DFT results

TiMnRhGe (F-43m, cubic)
functional: RPA@r²SCAN
ΔHf: -0.6 eV/atom

MgZn4Te2Se3 (Cm)
functional: DFT (PBEsol)
ΔHf: -0.6 eV/atom

In2GaAl2P5 (I-4m2, tetragonal)
functional: r2SCAN meta-GGA
ΔHf: -0.5 eV/atom

ZnZrF6 (R-3)
functional: PET-MAD-S 1.6 (machine-learned potential)
ΔHf: -3.5 eV/atom

Pt2P3N (P21, monoclinic)
functional: DFT (PBEsol)
ΔHf: -0.4 eV/atom

ZrV2C2 (R-3m, rhombohedral)
functional: HSE06 hybrid DFT
ΔHf: -0.7 eV/atom

Sr3Sc2Au2O5Se2 (I4/mmm)
functional: MACE-MPA-0 (machine-learned potential)
ΔHf: -2.4 eV/atom

CaCdH2O2F2 (Pm)
functional: RPA@r²SCAN
ΔHf: -2.2 eV/atom

Be2CdPbSe4 (I-4)
functional: DFT-LDA
ΔHf: -0.5 eV/atom

CrCo4 (I4/m, tetragonal)
functional: DFT-LDA
remark: doubtful: it includes the strain energy of another functional's geometry
ΔHf: 0.1 eV/atom

PdNb2Te6 (C2/m, monoclinic)
functional: optB86b-vdW
remark: doubtful: it includes the strain energy of another functional's geometry
ΔHf: -0.4 eV/atom

V4SnN2Se (P-6m2, hexagonal)
functional: r2SCAN meta-GGA
remark: doubtful
ΔHf: -0.8 eV/atom

hR24-WB3
functional: SevenNet-0 (machine-learned potential)
ΔHf: -0.3 eV/atom

Pb3Ge2Si (P3m1, trigonal)
functional: PBEsol+D3(BJ)
ΔHf: 0.4 eV/atom

Ga2AlB2P5 (R3m, rhombohedral)
functional: rVV10
ΔHf: -0.2 eV/atom

Pd3MoSe5 (R3, rhombohedral)
functional: SOGGA
ΔHf: -0.1 eV/atom

Sr4ZnCd (Cmmm, orthorhombic)
functional: vdW-DF3-opt1
ΔHf: -0.2 eV/atom

Lu10PN (P2/m, monoclinic)
functional: AM05
remark: doubtful: it includes the strain energy of another functional's geometry
ΔHf: -0.5 eV/atom

Cd2MgZnS2Se2 (Pm, monoclinic)
functional: PET-OMAD-S (machine-learned potential)
ΔHf: -0.8 eV/atom

In4PAs2Sb (P-4m2)
functional: HSE06 hybrid DFT
ΔHf: -0.3 eV/atom

SrAg2S2 (P-3m1)
functional: DFT-LDA
ΔHf: -1.0 eV/atom

MgTi2Au3 (P4/mmm, tetragonal)
functional: DFT-LDA
remark: doubtful: it includes the strain energy of another functional's geometry
ΔHf: -0.5 eV/atom

Y3PtZn3Si2 (P-62m, hexagonal)
functional: r2SCAN meta-GGA
ΔHf: -0.8 eV/atom

HfNbC (R3m, rhombohedral)
functional: RPA@r²SCAN
ΔHf: -0.6 eV/atom